Simulation summary

scheelite LuNbO4(112) surface in I41/a, O-terminated, with 2 O beneath, from the bulk band edges | r²SCAN | VBM depth below vacuum: 7.82 eV
Cr2TeO6 in P42/mnm, (100) surface, ending in 3 O over Cr2Te, from the bulk band edges | r2SCAN+U | VBM depth below vacuum: 7.69 eV
monoclinic C6H15NO8(101) surface in P21, H-terminated, with 2 H (out of C2H3O5), CH, CH (out of CH2), N, H (out of 3 H), HO, H, O, 2 H (out of 3 H), 2 H, H (out of CH2), O, C2HO5 (out of C2H3O5) and C4H2 beneath, from the bulk band edges | HSE06 | VBM depth below vacuum: 5.98 eV
stannite Ag2CdS4Sn(102) surface, Ag2CdS4Sn-terminated, with Ag2CdS4Sn beneath, from the bulk band edges | HSE06 | VBM depth below vacuum: 6.36 eV
tetragonal Cl2OPd2(001) surface in I41/amd, terminated by half a layer of Pd, with Cl beneath, from the bulk band edges | HSE06 | VBM depth below vacuum: 8.07 eV
tetragonal Cd4SSe2Te(110) surface in I-42m, Cd2TeS-terminated, with Cd beneath, from the bulk band edges | r2SCAN+rVV10 | VBM depth below vacuum: 5.89 eV
post-perovskite GeMgO3(001) surface, terminated by half a layer of MgO, with O beneath, from the bulk band edges | HSE06 | VBM depth below vacuum: 10.62 eV
rhombohedral B4Fe3O12Sm(11-23) surface in R32, terminated by half a layer of O, with half a layer of Fe, B, 2 O, half a layer of O, O, half a layer of B, Fe, 2 O, 2 O, B (out of BO) and 2 Fe beneath, from the bulk band edges | HSE06 (remark: 4f levels left out) | VBM depth below vacuum: 7.90 eV
Pd(NO3)2 in P21/c, (10-1) surface, ending in half a plane of O over N, O, half a plane of O, half a plane of O, Pd, N, O, half a plane of O and 2 O, from the bulk band edges | r2SCAN+rVV10 | VBM depth below vacuum: 7.10 eV
ZnAl2GeN4 in I-42m, (101) surface, ending in half a plane of Zn over N, from the bulk band edges | HSE06 | VBM depth below vacuum: 6.65 eV
Bi2S3 in C2/m, (100) surface, ending in S over S and Bi, from the bulk band edges | r2SCAN+rVV10 | VBM depth below vacuum: 5.94 eV
SrCaSn in Pnma, (001) surface, ending in Sr over Sn, from the bulk band edges | HSE06 | VBM depth below vacuum: 2.67 eV
Mg5TeSe4 in I-4m2, (1110) surface, ending in Mg5TeSe4 over Mg5TeSe4, from the bulk band edges | r2SCAN+rVV10 | VBM depth below vacuum: 5.87 eV
cubic BaSe(110) surface in Pm-3m, BaSe-terminated, with BaSe beneath, from the bulk band edges | HSE06 | VBM depth below vacuum: 4.32 eV; vs experiment: BaSe (cubic, Fm-3m): ionisation energy 4.7 eV (298 K, photoelectric threshold)
tetragonal Cd2Hg2Te5Zn(100) surface in I-4m2, Cd2Hg2Te5Zn-terminated, with Cd2Hg2Te5Zn beneath, from the bulk band edges | r2SCAN+rVV10 | VBM depth below vacuum: 5.22 eV
wolframite-type MgMoO4(001) surface, O-terminated, with O beneath, from the bulk band edges | HSE06 | VBM depth below vacuum: 9.08 eV
orthorhombic BaCr2La2O9Ti(110) surface in Cmmm, terminated by half a layer of BaO, with CrO2 beneath, from the bulk band edges | r2SCAN+U | VBM depth below vacuum: 3.47 eV
orthorhombic Ag2SiSnTe4(001) surface in Fmm2, terminated by half a layer of Ag, with 2 Te beneath, from the bulk band edges | r2SCAN+rVV10 | VBM depth below vacuum: 4.88 eV
Sr4SnSe5 in I4, (110) surface, ending in half a plane of SnSe over SrSe, from the bulk band edges | HSE06 | VBM depth below vacuum: 4.91 eV
monoclinic AgAsO5Ti(11-1) surface in C2/c, Ag-terminated, with O beneath, from the bulk band edges | r²SCAN | VBM depth below vacuum: 6.84 eV
double perovskite La2O6TiZn(001) surface, terminated by half a layer of La2O2, with 2 O, ZnTi, 2 O and La2O2 beneath, from the bulk band edges | HSE06 | VBM depth below vacuum: 6.00 eV
orthorhombic Ag2CdS2Se2Sn(101) surface in Fmm2, Se2S-terminated, with 2 Ag beneath, from the bulk band edges | r2SCAN+rVV10 | VBM depth below vacuum: 5.74 eV
monoclinic Ba2CaSe4Sr(10-1) surface in P2/m, Se-terminated, with BaSr beneath, from the bulk band edges | HSE06 | VBM depth below vacuum: 4.75 eV
tetragonal BaS4Sr3(001) surface in P4/mmm, BaS-terminated, with SrS beneath, from the bulk band edges | r2SCAN+rVV10 | VBM depth below vacuum: 4.21 eV